DFT results

Q: What does PBEsol ΔSCF on r²SCAN geometries give for C on O's site next to Ca on Hf's site in monoclinic HfO2 (P21/c) (charge +2, on the O site with 3 Hf at 2.04 to 2.14 Å, atom: Ca with 6 O at 2.19 to 2.35 Å and 1 C at 2.52 Å, part of the defect) (remark: such values missed their lab check, which had only other elements)?
A: The core-level Ca 2p binding-energy shift (relative to Ca on Hf's site at charge -2) is 1.22 eV.